DFT results

Pt2PdF9 (platinum palladium fluoride) (space group P321, No. 150), neutral interstitial platinum, 36-atom cell, from the pure elements
functional: SevenNet-l3i5 (machine-learned potential)
formation energy E_f: 1.82 eV

VNbMo2O10 (space group P4mm), neutral O vacancy (next to 1 Mo and 1 V), 28-atom cell, from the pure elements
functional: DFT (r2SCAN)
formation energy E_f: 2.94 eV

SrYPt2P2 (space group P-3m1), neutral Pt-on-Y antisite, 24-atom cell, from the pure elements
functional: DFT (PBEsol)
formation energy E_f: 4.59 eV

NiSe (nickel selenide) (space group P-3m1, No. 164), neutral selenium monovacancy, 36-atom cell, Ni-rich
functional: MS1
remark: doubtful: it includes the strain energy of another functional's geometry
formation energy E_f: 2.01 eV

intermetallic Mn5FeNi4 (space group P4/m, No. 83), neutral antisite manganese on the nickel sublattice, 30-atom cell, from the pure elements
functional: hybrid DFT (HSE06)
remark: doubtful: it includes the strain energy of another functional's geometry
formation energy E_f: 1.96 eV

Ca2RhNi3Sb4 (calcium rhodium nickel antimonide) (space group P-4m2, No. 115), neutral antimony monovacancy (site 3 of 3), 30-atom cell, from the pure elements
functional: DFT-LDA
remark: doubtful: it includes the strain energy of another functional's geometry
formation energy E_f: 3.64 eV

In2AlBSb4 (space group P1, No. 1), neutral boron monovacancy, 32-atom cell, from the pure elements
functional: N12
remark: doubtful: it includes the strain energy of another functional's geometry
formation energy E_f: -1.36 eV

intermetallic La2Pd4InAl3 (space group C222, No. 21), neutral aluminum monovacancy (5-fold site), 30-atom cell, from the pure elements
functional: DFT (r2SCAN)
remark: doubtful
formation energy E_f: 1.89 eV

intermetallic RaMn2Bi2 (space group I4/mmm, No. 139), neutral radium monovacancy, 25-atom cell, from the pure elements
functional: DFT (PBEsol)
formation energy E_f: 2.85 eV

MgGaSnN3 (magnesium gallium tin nitride) (space group Cc, No. 9), neutral antisite gallium on the tin sublattice, 36-atom cell, from the pure elements
functional: DFT (PBEsol)
formation energy E_f: 0.64 eV

intermetallic TiNi2Ga (space group P4/mmm, No. 123), neutral antisite nickel on the titanium sublattice, 32-atom cell, from the pure elements
functional: DFT (PBEsol)
formation energy E_f: 0.53 eV

Zr2Nb2WC5 (zirconium niobium tungsten carbide) (space group Cm, No. 8), neutral antisite tungsten on the niobium sublattice (site 2 of 2), 30-atom cell, from the pure elements
functional: DFT (r2SCAN)
formation energy E_f: 1.44 eV

intermetallic SrLa2Rh9 (space group R-3m, No. 166), neutral lanthanum monovacancy, 36-atom cell, from the pure elements
functional: DFT (r2SCAN)
formation energy E_f: 4.42 eV

AgInGeSe4 (space group I-4, No. 82), neutral silver monovacancy, 35-atom cell, from the pure elements
functional: hybrid DFT (HSE06)
remark: doubtful: it includes the strain energy of another functional's geometry
formation energy E_f: 1.79 eV

CePd2Ge2 (cerium palladium germanide) (space group I4/mmm, No. 139), neutral germanium monovacancy, 25-atom cell, from the pure elements
functional: SevenNet-l3i5 (machine-learned potential)
formation energy E_f: 1.55 eV

Ta10Ga6C (tantalum gallium carbide) (space group P-31m, No. 162), neutral oxygen interstitial, 34-atom cell, from the pure elements
functional: r2SCAN+D3(BJ)
formation energy E_f: -3.31 eV